Calculated properties

orthorhombic W3GeSi5 (#42), arsenic incorporated on the silicon sublattice (As_Si) (next to 1 Ge, 4 Si and 5 W), site fraction 1/15 / DFT-PBEsol / DOS near EF (about ±0.4 eV) 0.182 states/eV per atom
trigonal TiMo2Se6 (#156), arsenic incorporated on the selenium sublattice (As_Se) (site 6 of 6), site fraction 1/24 / HISS / DOS near EF (about ±0.4 eV) 0.140 states/eV per atom
RbLiRuF6 (P312), (11-20) surface, 5.3 Å film / DFT-PBEsol / maximum local spin moment 2.273 Bohr magnetons
orthorhombic GdYCuO4 (#63) / DFT-HSE06 (remark: doubtful: it includes the strain energy of another functional's geometry) / formation energy per atom -2.70 eV atom⁻¹
trigonal MgCuAs (#156), (11-20) surface plane, d_slab = 6.2 Å / HSE03 (remark: doubtful: it includes the strain energy of another functional's geometry) / surface energy per unit area 0.68 J/m²
monoclinic CoCu2Al (#12), (010) surface plane, d_slab = 5.4 Å / DFT-HSE06 / calculated energy gap 0.00 eV
tetragonal Ga3Al4As7 (#119), mercury incorporated on the gallium sublattice (Hg_Ga) (site 1 of 2), site fraction 1/6 / PET-OMat-S (machine-learned potential) / substitutional energy 1.43 eV
orthorhombic Ga2MnWO8 (#65), (100) surface plane, d_slab = 9.5 Å / DFT-r2SCAN / maximum local spin moment 3.506 Bohr magnetons
tetragonal ScPd2In7 (#139), neutral interstitial carbon atom (C_i), vs. pure elements, 30 atoms/cell / SevenNet-l3i5 (machine-learned potential) / defect formation enthalpy ΔHf 1.39 eV
D019 Fe3Ga (#194), silicon incorporated on the iron sublattice (Si_Fe), site fraction 1/18 / DFT-r2SCAN / DOS near EF (about ±0.4 eV) 0.576 states/eV per atom / spin polarization near the Fermi level -37.88 % / total magnetic moment per cell 42.54 Bohr magnetons / maximum local spin moment 2.708 Bohr magnetons
triclinic Ca3IrSn3 (#2), neutral interstitial nitrogen atom (N_i), calculated in a cell of 28 atoms / DFT (LDA) / DOS near EF (about ±0.4 eV) 0.452 states/eV per atom
triclinic Mo4Se5Te3 (#1), phosphorus incorporated on the tellurium sublattice (P_Te) (site 1 of 3), site fraction 1/6 / PET-OMat-S+D3(BJ) (machine-learned potential) / substitutional energy 0.35 eV
Cd2InSbO6 (R3), neutral H interstitial, 30-atom cell, from the pure elements / DFT-r2SCAN / defect formation enthalpy ΔHf 0.74 eV
Ta2NbB6 (P-31m), neutral B vacancy, 27-atom cell / HISS / DOS near EF (about ±0.4 eV) 0.227 states/eV per atom
trigonal MgYAl (#157), germanium incorporated on the aluminum sublattice (Ge_Al) (next to 3 Mg and 6 Y), site fraction 1/9 / revTPSS (remark: doubtful: it includes the strain energy of another functional's geometry) / substitutional energy -1.23 eV
ScInTe2, (10-10)-oriented film, ≈11-Å-thick layer with the outermost In substituted by Au, indices in the ordered crystal's lattice basis / DFT-PBEsol (remark: doubtful: the cells may differ in a second way, such as a distortion that only some of them made, so their differences needn't come from the stated change) / workfunction 4.77 eV